{"compound": "amorphous ternary oxide containing indium and gallium in a mole ratio of 3 to 1", "system": "O atom (bonded to 3 In and 1 Ga; 3.79 Å from the defect) at an O vacancy with one H 2.3 Å away (charge -1; as H on metal; the missing O was bonded to 3 In; the metals nearest to the vacant site are In at 1.3 Å, In at 2.0 Å, In at 2.5 Å, In at 3.7 Å and In at 3.8 Å)", "method": "LAK on r2SCAN geometries", "remark": "such values missed their lab check; a learned potential made the glass; the structure isn't a minimum in HSE06; it may ionize in a larger cell; metals trap two of the electrons, and in HSE06 such forms are almost never as stable as charge +1", "¹⁷O QCC (C_Q) [MHz]": 2.48}
{"compound": "amorphous ternary oxide containing gallium and zinc in a mole ratio of 5 to 1", "system": "O atom (bonded to 3 Ga; 3.42 Å from the defect) at an O vacancy (charge +2; the missing O was bonded to 3 Ga; nearest metals Ga at 2.0 Å, Ga at 2.2 Å, Ga at 2.2 Å, Ga at 3.1 Å and Ga at 3.6 Å)", "method": "HSE06 on r2SCAN geometries", "remark": "such values missed their lab check; a learned potential made the glass", "¹⁷O QCC (C_Q) [MHz]": 5.03}
{"compound": "amorphous In-Ga-Zn-O (In:Ga:Zn = 5:1:6)", "system": "O atom (bonded to 1 In and 3 Zn at 1.95 to 2.09 Å), quenched structure 7, no defects", "method": "r2SCAN with semicore states", "remark": "such values missed their lab check; a learned potential made the glass", "¹⁷O QCC (C_Q) [MHz]": 1.79}
{"compound": "amorphous ternary oxide containing gallium and zinc in a mole ratio of 1 to 2", "system": "O atom (bonded to 1 Ga and 3 Zn; 2.99 Å from the defect) at an O vacancy holding one H (charge +1; as H on metal; the missing O was bonded to 1 Ga and 3 Zn; nearest metals Ga at 1.7 Å, Zn at 2.2 Å, Zn at 2.3 Å, Zn at 2.6 Å and Zn at 3.4 Å)", "method": "LAK on r2SCAN geometries", "remark": "such values missed their lab check; a learned potential made the glass", "¹⁷O QCC (C_Q) [MHz]": -3.70}
{"compound": "amorphous In-Ga-Zn oxide (In:Ga:Zn = 2:1:1)", "system": "O atom (bonded to 1 In, 1 Ga and 2 Zn; 3.08 Å from the defect) at an O vacancy with one H 2.9 Å away (charge -1; as H on metal; the missing O was bonded to 2 In, 1 Ga and 1 Zn; the metals nearest to the vacant site are Ga at 1.6 Å, In at 1.9 Å, Zn at 2.3 Å, In at 2.3 Å and Zn at 3.0 Å)", "method": "r2SCAN meta-GGA", "remark": "such values missed their lab check; a learned potential made the glass; it may ionize in a larger cell; metals trap two of the electrons, and in HSE06 such forms are almost never as stable as charge +1", "¹⁷O QCC (C_Q) [MHz]": 2.59, "quadrupolar asymmetry parameter η_Q": 0.82}
{"compound": "amorphous In-Ga oxide (In:Ga = 1:1)", "system": "O atom (bonded to 3 In and 1 Ga at 1.90 to 2.29 Å), defect-free, quenched sample 7", "method": "LAK on r2SCAN geometries", "remark": "such values missed their lab check; a learned potential made the glass", "¹⁷O QCC (C_Q) [MHz]": 1.91}
{"compound": "amorphous In-Ga-Zn-O (In:Ga:Zn = 1:3:2)", "system": "O atom (bonded to 2 Ga and 1 Zn; 3.44 Å from the defect) at an O vacancy (charge 0; the missing O was bonded to 2 In, 1 Ga and 1 Zn; nearest metals In at 1.8 Å, Zn at 1.9 Å, In at 2.3 Å, Zn at 3.2 Å and Ga at 3.2 Å)", "method": "LAK on r2SCAN geometries", "remark": "such values missed their lab check; a learned potential made the glass; includes a lasting rearrangement of the glass; the sign means little, as η is near 1", "¹⁷O QCC (C_Q) [MHz]": -2.12}
{"compound": "amorphous In-Ga-Zn oxide (In:Ga:Zn = 2:3:1)", "system": "O atom (bonded to 2 Ga and 1 Zn; 3.50 Å from the defect) at interstitial H (charge -1; as a hydroxyl; nearest metals Ga at 2.5 Å, In at 2.7 Å, Ga at 2.9 Å, In at 2.9 Å and Ga at 3.1 Å)", "method": "HSE06 on r2SCAN geometries", "remark": "such values missed their lab check; a learned potential made the glass; metals trap two of the electrons, and in HSE06 such forms are almost never as stable as charge +1", "¹⁷O QCC (C_Q) [MHz]": 6.31}
{"compound": "amorphous ternary oxide containing gallium and zinc in a mole ratio of 2 to 1", "system": "O atom (bonded to 2 Ga and 1 Zn; 2.62 Å from the defect) at interstitial H (charge -1; as H on metal; nearest metals Ga at 1.6 Å, Ga at 2.5 Å, Zn at 2.6 Å, Ga at 2.9 Å and Ga at 3.1 Å)", "method": "r2SCAN meta-GGA", "remark": "such values missed their lab check; a learned potential made the glass; usually not the lowest form at this charge", "¹⁷O QCC (C_Q) [MHz]": 5.54, "quadrupolar asymmetry parameter η_Q": 0.11}
{"compound": "amorphous In-Ga oxide (In:Ga = 2:1)", "system": "O atom (bonded to 3 In; 2.66 Å from the defect) at an O vacancy (charge +2; the missing O was bonded to 4 In; nearest metals In at 2.3 Å, In at 2.4 Å, In at 2.5 Å, In at 2.8 Å and In at 3.0 Å)", "method": "r2SCAN meta-GGA", "remark": "such values missed their lab check; a learned potential made the glass", "¹⁷O QCC (C_Q) [MHz]": 5.39, "quadrupolar asymmetry parameter η_Q": 0.44}
{"compound": "amorphous ternary oxide containing indium and zinc in a mole ratio of 1 to 2", "system": "O atom (bonded to 4 Zn; 2.56 Å from the defect) at interstitial H (charge -1; as H on metal; nearest metals Zn at 1.6 Å, In at 2.2 Å, Zn at 2.4 Å, Zn at 3.1 Å and In at 3.3 Å)", "method": "r2SCAN meta-GGA", "remark": "such values missed their lab check; a learned potential made the glass; usually not the lowest form at this charge", "¹⁷O QCC (C_Q) [MHz]": -2.00, "quadrupolar asymmetry parameter η_Q": 0.73}
{"compound": "amorphous In-Zn oxide (In:Zn = 1:5)", "system": "O atom (bonded to 1 In and 3 Zn at 1.94 to 2.24 Å) (the higher in coupling of 2 such), defect-free, quenched sample 5", "method": "r2SCAN with semicore states", "remark": "such values missed their lab check; a learned potential made the glass", "¹⁷O QCC (C_Q) [MHz]": -1.68}